Calculated properties

Q: What does r²SCAN on r²SCAN+rVV10 geometries give for a surface Cu atom (bonded to 9 Cu, and to O of the adsorbate; level with the adsorbate-free surface's top heavy atom; one of 3 alike) beside intact adsorbed OCH3 on bare Cu(111) slab (adsorbed at a surface density of 1.14 × 10¹⁴ per cm²)?
A: The Q_Bader of Cu (ground state) is 0.19 e and the final-state Bader charge of Cu, including the core-hole charge is 0.68 e.

Q: What does r2SCAN give for Zn on Cu's site next to interstitial H in Cu2O in Pn-3m (charge 0, atom: Cu with 2 O at 1.88 to 1.90 Å and 1 H at 1.94 Å, 1.9 Å from the defect)?
A: The QTAIM atomic charge of Cu in the ground state is 0.57 e and the change in Cu Bader charge relative to the perfect crystal is 0.02 e.